Calculated properties

Calculations on Al_Ni in NiSi(111) (Ni/Si-terminated, site depth 4.0 Å) (b < a < c setting) with rev-vdW-DF2 (remark: this method missed its lab check on pure metals) yield a substitution energy (Al taken from solid Al, Ni returned to ferromagnetic solid Ni) of 1.89 eV. Calculations on the surface reaction CHC(CF3)O_ads → CC(CF3)O_ads + H_ads on single-crystal Rh(111) with r²SCAN+rVV10//rev-vdW-DF2 (remark: the same calculation in rev-vdW-DF2 missed its lab check; the slab's lower magnetic state isn't used) yield an activation barrier from the adsorbed reactant of 0.52 eV. With r²SCAN molecular dynamics, we obtain for one impact of a neutral 25 eV Ar atom on (100)-oriented silicon with 10.2 × 10¹⁴ chlorine atoms/cm² added to its bare p(2×2) asymmetric-dimer surface (normal incidence, impact parameters 1.95 Å to Cl (1.1 Å deep) and 1.75 Å to Si (4.3 Å deep), slab at 0 K, depth measured from the topmost host atom, positive inward) (remark: one trajectory, not a mean) a distance from the projectile to its nearest atom (at 1.2 fs) of 3.70 Å, a distance from the projectile to its nearest atom (at 7.1 fs) of 3.17 Å, a distance from the projectile to its nearest atom (at 13 fs) of 2.69 Å, a distance from the projectile to its nearest atom (at 19.1 fs) of 2.32 Å, a distance from the projectile to its nearest atom (at 25.5 fs) of 2.15 Å and a distance from the projectile to its nearest atom (at 32.4 fs) of 2.28 Å. With ωB97M(2)//PBE0-D3(BJ), we obtain for the gas-phase reaction HfCl4(py) → HfCl4 + pyridine (py: pyridine) (remark: not checked against measurements) a bond dissociation enthalpy at 298 K of 100.8 kJ/mol. Calculations on the gas-phase reaction CuCp(SMe2) → CuCp + Me2S with PBE0-D3(BJ) yield a Cu-S distance to the leaving ligand in the reactant of 2.123 Å, a total Wiberg-Mayer bond order to the leaving ligand of 0.48, a relaxed force constant of the bond that breaks of 156 N/m, a Bader charge on the leaving ligand in the reactant of 0.12 e and an electronic dissociation energy to unrelaxed fragments of 174 kJ/mol. With r2SCAN, we obtain for an In atom (bonded to 6 O; to 5 O without the defect; 2.55 Å from the defect) at interstitial H (charge -1; as a hydroxyl; nearest metals In at 2.4 Å, In at 2.5 Å, In at 2.6 Å, In at 2.8 Å and In at 3.1 Å) in amorphous In2O3 (remark: such values missed their lab check, which had only other elements; a learned potential made the glass; the structure isn't a minimum in HSE06; metals trap two of the electrons, and in HSE06 such forms are almost never as stable as charge +1; includes a lasting rearrangement of the glass; the sign means little, as η is near 1) a quadrupole coupling C_Q of ¹¹⁵In of 140 MHz and a field-gradient asymmetry η of 0.93. Calculations on the gas-phase abstraction Si(CH3)3(N(CH3)2) + OH → Si(CH2)(CH3)2(N(CH3)2) + H2O with PBE0-D3(BJ)//ωB97X-D3(BJ) yield a reaction enthalpy at 298 K of -68.0 kJ/mol. Calculations on H2O adsorbed on a full inhibitor layer of pyrrole (bound by pyrrole → C4H4N* + ½ H2; 4.0 per nm²) on bare Cu(111) (1.48 nm² cell) with optB88-vdW//r²SCAN+rVV10 (remark: r2SCAN+rVV10 missed its lab check on layers' densities and losses; includes a rearrangement of the surface) yield a molecular adsorption energy (negative if bound) of -0.39 eV. With transition-state theory on optB88-vdW//r²SCAN+rVV10 (no better than guessing on published processes), we obtain for the initial uptake of MoO2Cl2 after the inhibitor (dimethylamino)trimethylsilane (100 Pa; a layer with a one-molecule gap in each cell wherever it stays) on bare Mo(110) versus 4H-SiC(0001), with one H on each top Si atom (precursor at 10 Pa) (remark: r2SCAN+rVV10 missed its lab check on sticking probabilities; first steps on ideal surfaces, not a film's selectivity; the limits are for a further step that takes 1 s or no time; this approach missed its lab check on selectivity; uptake on Mo(110) may be too high) a lower limit of log10 of the uptake rate on Mo(110) over that on H-terminated SiC (400 °C) of 11.0, a lower limit of log10 of the uptake rate on Mo(110) over that on H-terminated SiC (550 °C) of 9.8, a upper limit of log10 of the uptake rate on Mo(110) over that on H-terminated SiC (400 °C) of 12.5 and a upper limit of log10 of the uptake rate on Mo(110) over that on H-terminated SiC (550 °C) of 13.3. Calculations on the reaction Ru(C6H6)(chd)* → Ru(C6H6)* + chd* on Al-terminated RuAl(100) (chd: 1,3-cyclohexadiene) with harmonic transition-state theory on rev-vdW-DF2 (remark: this method missed its lab check on barriers; a lower path, on which other bonds change too, may exist; a much lower path may exist; no saddle, and the path may rise further) yield a log10 of the forward rate constant in s⁻¹ (200 °C) of -20.8, a log10 of the forward rate constant in s⁻¹ (300 °C) of -15.0, a log10 of the forward rate constant in s⁻¹ (400 °C) of -10.9, a log10 of the backward rate constant in s⁻¹ (300 °C, per site at unit coverages) of -38.6 and a log10 of the reaction probability per collision from the gas (300 °C) of -27.2. Calculations on a titanium–vacancy defect pair (TiSi–VN) in beta-Si3N4 (charge -3, spin 1, on the N site with 3 Si at a mean 1.74 Å, about Cs symmetry, nucleus: Si with 4 N at 1.71 to 1.75 Å, 5.14 Å from the atom with the most spin, mean of 2 alike) with HSE06 (remark: the ground state is unsure; the isotropic part lacks core polarization) yield an isotropic ²⁹Si hyperfine coupling a of -5.40 MHz and an axial ²⁹Si hyperfine coupling b (A∥ = a + 2b) of -0.28 MHz. With r²SCAN+rVV10//rev-vdW-DF2, we obtain for the reaction RuCp2* + O* → Ru(cyclo[CCHCHCHCH])(Cp)* + OH* on Ru(10-15) (remark: the same calculation in rev-vdW-DF2 missed its lab check; a lower minimum lies just before the saddle) an activation barrier from the separately adsorbed reactants of 1.11 eV. With HISS, we obtain for a tellurium-for-oxygen substitution (TeO) in m-HfO2 (O site, CN = 3 (Hf), d_avg = 2.08 Å, M = 1 μB (q = +1), 0 μB (q = 0)) (remark: it has rearranged away from the named sites; one charge is never the lowest (negative U); the host also self-traps holes; from an extrapolated curve; such barriers missed their lab check, and real ones can be far lower) a classical capture barrier from the configuration-coordinate curves (hole capture at charge 0) of 1.69 eV. With r2SCAN, we obtain for an O atom (bonded to 3 Ga; 2.94 Å from the defect) at an O vacancy holding one H (charge -1; as H on metal; the missing O was bonded to 3 Ga; nearest metals Ga at 1.3 Å, Ga at 1.8 Å, Ga at 2.5 Å, Ga at 3.0 Å and Ga at 3.1 Å) in a-Ga2O3 (remark: not checked against measurements; a learned potential made the glass; metals trap two of the electrons, and in HSE06 such forms are almost never as stable as charge +1; without the cell's charged background, about 0.2 eV higher per unit of positive charge; with the core hole its sign may differ) an initial-state O 1s binding-energy shift (relative to its element's mean in the defect-free film) of 0.21 eV and an initial-state O 1s binding-energy shift (relative to the same atom without the defect) of -0.21 eV. Calculations on interstitial Ir in a-SiCN:H with 39 at.% H (in charge state -1, EF = (E_VBM + E_CBM)/2, averaged over the most favourable site per cell) with DD-PBE0 on r²SCAN geometries (remark: not checked against measurements; the glass is a bond-switching model) yield a solution energy (against a free Ir atom) of -4.31 eV. Calculations on V grown pseudomorphically on Ir(111) with PBEsol (remark: the same calculation in r2SCAN+rVV10 missed its lab check on wetting) yield an energy per atom to add monolayer 1 from the unstrained bulk metal (negative if it wets) of -0.21 eV, an energy per atom to add monolayer 2 from the unstrained bulk metal of -0.13 eV, an energy per atom to add monolayer 3 from the unstrained bulk metal of 0.09 eV, a change in surface energy from the first monolayer, against the bulk metal of -0.53 J/m² and an energy per atom to bury the first monolayer under the substrate's top layer of -1.14 eV. With r²SCAN+rVV10, we obtain for the reaction Ge (adatom) + Si (top layer) → Ge (top layer) + Si (adatom) (an adatom's exchange into the top layer) on clean Si(001)-2x1 with its in-plane lattice constant changed by −3.0% (2.22 nm² simulation cell) (remark: not checked against measurements; a spin crossing wasn't calculated; a structure isn't fully relaxed; its electronic state is in doubt) an activation barrier of 1.29 eV and a reverse barrier of 0.99 eV. With r2SCAN, we obtain for a Zn atom (bonded to 4 O; 3.45 Å from the defect) at interstitial H (charge -1; as H on metal; nearest metals In at 1.8 Å, In at 2.0 Å, In at 3.3 Å, Zn at 3.4 Å and Ga at 3.4 Å) in amorphous InGaZnO4 of low density (5.53 g/cm³) (remark: not checked against measurements; a learned potential made the glass; usually not the lowest form at this charge; without the cell's charged background, about 0.2 eV higher per unit of positive charge; with the core hole its sign may differ) an initial-state Zn 1s binding-energy shift (relative to its element's mean in the defect-free film) of -0.35 eV and an initial-state Zn 1s binding-energy shift (relative to the same atom without the defect) of -0.11 eV. With r²SCAN+rVV10, we obtain for a freestanding (001)-oriented Hf0.5Zr0.5O2 thin film 8 cation layers thick, cut from the ferroelectric orthorhombic Pca2_1 phase (polar axis: c, ordering: alternate Hf/Zr planes, supercell: 1×2, O²⁻ transferred from negative to positive face: 1 per 53 Å²) (remark: not checked against measurements; rough, as the bare film leaves this phase) an energy change from the bare film (per pair of charges put on the faces, negative if favorable) of 1.338 eV. With ωB97M-V//ωB97X-D3(BJ), we obtain for the gas-phase dissociative ionization e⁻ + Ir(C5Me5)(CO)2 → Ir(CO)2⁺ + C5Me5 + 2 e⁻ (remark: not checked against measurements; a ground state's spin is unsure) a thermochemical threshold energy at 0 K of 12.55 eV. Calculations on Hf0.5Zr0.5O2 (polar orthorhombic, No. 29) doped with Ta on 6.25% of cation sites and N on 3.12% of anion sites (σ = 0, Hf15Zr15Ta2O62N2 SQS (one configuration), monodomain, direction 1 = longest axis, direction 3 = +P defined from the fluorite structure) with HSE06 (remark: not checked against measurements) yield a piezoelectric constant d33 of -1.3 pm/V, a piezoelectric constant d31 of -4.8 pm/V, a piezoelectric constant d32 of -1.9 pm/V, a piezoelectric constant d15 of -4.5 pm/V, a piezoelectric constant d24 of 6.5 pm/V and a piezoelectric constant d33,f of a clamped film (along c) of -3.14 pm/V. Calculations on Cl* on Mo-precovered, Si-terminated tetragonal MoSi2(112) (19.4 Mo/nm²) (periodic surface cell of 1.24 square nanometres) with rev-vdW-DF2 (remark: the surface itself rearranges; the layer rearranges into a lower form than its reference) yield a net Bader charge on the adsorbate of -0.59 e, a work function change on adsorption of 0.32 eV and a highest harmonic wavenumber of the adsorbate of 272 cm-1. With r²SCAN+rVV10, we obtain for wurtzite Al0.75Sc0.25N containing 2.08 at.% indium relative to total cations (no applied stress, one SQS realization with cell contents Al35Sc12InN48) a mean Born effective charge of N (perpendicular to c) of -2.70 e and a mean Born effective charge of N (along c) of -2.86 e. With r2SCAN, we obtain for an O atom (bonded to 3 In; 3.97 Å from the defect) at interstitial H (charge -1; as a hydroxyl; nearest metals In at 2.5 Å, Zn at 2.5 Å, In at 2.6 Å, In at 2.6 Å and Zn at 2.7 Å) in amorphous In-Ga-Zn oxide (In:Ga:Zn = 2:1:1) (remark: not checked against measurements; a learned potential made the glass; metals trap two of the electrons, and in HSE06 such forms are almost never as stable as charge +1; without the cell's charged background, about 0.2 eV higher per unit of positive charge; with the core hole its sign may differ) an initial-state O 1s binding-energy shift (relative to its element's mean in the defect-free film) of -0.06 eV and an initial-state O 1s binding-energy shift (relative to the same atom without the defect) of -0.13 eV.